First-principles data

Task: estimate the HSE06-D3(BJ) on r2SCAN+rVV10 geometries result for two-layer PtSe2 in antiparallel alignment with one layer translated half the way from AbC AcB to AbC BaC stacking (biaxial strain of +2%, stacking sequence read from the bottom up, capital letters denote anions) (remark: not checked against measurements; sensitive to the layer spacing, which this method didn't relax).
Answer: energy relative to AbC AcB stacking 47.38 meV per unit cell

Q: What does r2SCAN+rVV10 give for an antiparallel bilayer of HfS2 with its upper layer shifted 5/12 of the cell's long diagonal from AbC CbA stacking (at -2% biaxial strain, sites lettered from the bottom, anions in capitals, AbC AcB is at 1/3) (remark: not checked against measurements)?
A: The energy relative to AbC AcB stacking is 6.32 meV per unit cell, the interlayer spacing between the facing atomic planes is 3.131 Å and the electrostatic potential step (vacuum above minus below) is 33.7 mV.